Calculated properties

## the reaction SiH2I2* → SiH2I* + I* on Si-terminated Mo3Si(110) precovered with 8.9 Cl per nm², 1.35 nm² cell
harmonic transition-state theory on RPBE//rev-vdW-DF2 results
remark: the layer rearranges into a higher form than its reference, and a lower one may exist
log10 kb (s⁻¹ per site, unit coverages) at 300 °C: 1.8
log10 of the probability of reaction per impinging gas molecule at 300 °C, provided the layer does not block it: -45.4

## the reaction HCOOH* → CHOH* + O* on Ir(111) precovered with 1.9 (MeCp) per nm², 1.61 nm² cell
harmonic transition-state theory on RPBE//rev-vdW-DF2 results
log10 kb (s⁻¹ per site, unit coverages) at 300 °C: 7.3

## reaction Rh(C2H4)2(Cp)* + O* → Rh(cyclo[CCHCHCHCH])(C2H4)2* + OH* on Rh(111)
harmonic transition-state theory on r²SCAN+rVV10//rev-vdW-DF2 results
remark: the same calculation in rev-vdW-DF2 missed its lab check on barriers; an adsorbate's ring lies on the surface, and has nearly left its metal; the slab's lower magnetic state isn't used
log10 kb (s⁻¹ per site, unit coverages) at 300 °C: -11.3

## reaction Si3H8* + Br* → SiH3SiH2SiH2* + HBr* on Mo/Si-terminated tetragonal MoSi2(110)
harmonic transition-state theory on optB88-vdW//rev-vdW-DF2 results
remark: the same calculation in rev-vdW-DF2 missed its lab check on barriers; a bond is so stretched that an adsorbate may be little more than its pieces
log10 kb (s⁻¹ per site, unit coverages) at 300 °C: 12.9

## the reaction Ti(N(CH3)2)2Cl2* + SiI3* → Ti(N(CH3)2)2Cl* + SiClI3* on Si-terminated C49-TiSi2(021) (axes a < c < b)
harmonic transition-state theory on RPBE//rev-vdW-DF2 results
remark: further bonds break past the saddle
log10 kb (s⁻¹ per site, unit coverages) at 300 °C: 7.4

## reaction Co(CH3CH(CH2)NC(CH3)NCH(CH3)CH3)* → Co* + CH3CH(CH2)NC(CH3)NCH(CH3)CH3* on Co/Si-terminated CoSi(100) precovered with 15.4 Si per nm², cell cross-section 1.56 nm^2
harmonic transition-state theory on optB88-vdW//rev-vdW-DF2 results
remark: the same calculation in rev-vdW-DF2 missed its lab check on clean surfaces' barriers; the surface itself rearranges; the layer rearranges into a lower form than its reference; an adsorbed state may be short-lived; the layer is metastable
log10 kb (s⁻¹ per site, unit coverages) at 300 °C: -3.2

## Langmuir–Hinshelwood step NH3* + F* → NH2* + HF* on the (0001) surface of Ru precovered with 11.8 F per nm², cell cross-section 1.02 nm^2
harmonic transition-state theory on RPBE//rev-vdW-DF2 results
remark: an adsorbed state may be short-lived
log10 kb (s⁻¹ per site, unit coverages) at 300 °C: 6.8

## step in which adsorbed Al(C2H5)2 and adsorbed RuF5 react to give adsorbed Al(C2H5)2F and adsorbed RuF4 on Al/Ru-terminated RuAl(110)
harmonic transition-state theory on r²SCAN+rVV10//rev-vdW-DF2 results
remark: the same calculation in rev-vdW-DF2 missed its lab check on barriers; the energy of spin polarization is rev-vdW-DF2's; no saddle was found on the path; the slab's lower magnetic state isn't used; further bonds break past the saddle
log10 kb (s⁻¹ per site, unit coverages) at 300 °C: 0.0

## H abstraction, Mo((CH3)3CN)2(N(CH3)2)2(ads) → Mo((CH3)3CN)2(CH3NCH2)(N(CH3)2)(ads) + H(ads), on Mo(110) with 24.0 B atoms/nm² preadsorbed, cell cross-section 1.75 nm^2
harmonic transition-state theory on rev-vdW-DF2 results
remark: this method missed its lab check on clean surfaces' barriers; the search may have missed a lower arrangement of the layer; the products may have a lower form, or attract
log10 kb (s⁻¹ per site, unit coverages) at 300 °C: 6.2

## Si3H8* → SiH3SiH2* + SiH3* on Si-precovered (14.4 nm⁻²) Ru/Si-terminated CsCl-type RuSi(110), cell cross-section 0.97 nm^2
harmonic transition-state theory on optB88-vdW//rev-vdW-DF2 results
remark: the same calculation in rev-vdW-DF2 missed its lab check on clean surfaces' barriers; the surface itself rearranges
log10 kb (s⁻¹ per site, unit coverages) at 300 °C: -4.5

## reaction Al(C2H5)3I* + Cu* → Al(C2H5)2I* + Cu(C2H5)* on Al/Cu-terminated θ-CuAl2(101)
harmonic transition-state theory on r²SCAN+rVV10//rev-vdW-DF2 results
remark: the same calculation in rev-vdW-DF2 missed its lab check on barriers; a bond is so stretched that an adsorbate may be little more than its pieces; a lower path, on which other bonds change too, may exist; only an estimate, as no saddle converged
log10 kb (s⁻¹ per site, unit coverages) at 300 °C: -0.3

## the reaction Si2H6* → 2 SiH3* on Si-terminated tetragonal WSi2(112) precovered with 14.5 Si per nm², 1.24 nm² cell
harmonic transition-state theory on RPBE//rev-vdW-DF2 results
remark: the surface itself rearranges; the layer rearranges into a lower form than its reference; the search may have missed a lower arrangement of the layer
log10 kb (s⁻¹ per site, unit coverages) at 300 °C: -13.0

## reaction CH2CC* → CHCC* + H* on Al-terminated D023-ZrAl3(110)
harmonic transition-state theory on RPBE//rev-vdW-DF2 results
remark: a lower minimum than the products' lies just after the saddle
log10 kb (s⁻¹ per site, unit coverages) at 300 °C: 3.0

## scission of surface-bound SiH3CH3 into surface-bound CH3 and SiH3 on Pt(111)
harmonic transition-state theory on optB88-vdW//rev-vdW-DF2 results
remark: the same calculation in rev-vdW-DF2 missed its lab check on barriers; it probably has a faster way to split; only an estimate, as no saddle converged; a reactant or product has no intact minimum
log10 kb (s⁻¹ per site, unit coverages) at 300 °C: 3.0